formula  symmetry  system  theory  remark  result
Co2Pd  P-62m  -  HSE06  doubtful: the cells may be in different spin or electronic states, so their differences needn't come from the stated change  DOS within ~0.2 eV of E_F 0.356 states/eV per atom; spin polarization ratio near the Fermi energy -39.14 %; maximum local spin moment 2.181 μ_B
CaNbRh2  P4/mmm  (110) face, 11.1 Å thin film  r2SCAN+D3(BJ)  -  DOS within ~0.2 eV of E_F 0.674 states/eV per atom
MnCu2Al Heusler alloy  Fm-3m  (110) face, 8.3 Å thin film  PBEsol  -  DOS within ~0.2 eV of E_F 0.526 states/eV per atom; maximum local spin moment 3.793 μ_B
Mg2YPd4Al  R-3m  (10-10) face, 3.9 Å thin film  r2SCAN  doubtful  DOS within ~0.2 eV of E_F 0.426 states/eV per atom